* ScAl3N4 (space group Cm), Hf substituting for Sc (site 2 of 2), 1 in 4: GGA-PBE (remark: doubtful) substitution energy 1.58 eV
* Li2PbIn (space group P4/mmm), neutral B interstitial, 32-atom cell: GGA-PBE electronic density of states near the Fermi level (within about 0.4 eV) 0.337 states/eV per atom
* InAlO3 (space group Cm, #8): mBJ reciprocal of the direction-averaged inverse hole effective mass 3.247 mₑ
* In2TeSe (space group Cm): HSE06@PBE theoretical bandgap energy 0.69 eV
* (11-20)-oriented CuZnO2 surface (space group P3m1, #156), 9.6 Å film: PBE+U electronic density of states near the Fermi level (within about 0.2 eV) 0.593 states/eV per atom
* ordered SiTe1.5S0.5 (space group C2, #5): SevenNet-l3i5 (machine-learned potential) volume per atom 32.8 Å³/atom
* Pb2SiGeO8 (space group Pm, #6): AM05 volume per atom 11.6 Å³/atom
* CsKPO3F (space group Pnma, #62): GGA-PBEsol average electron effective mass 0.47 mₑ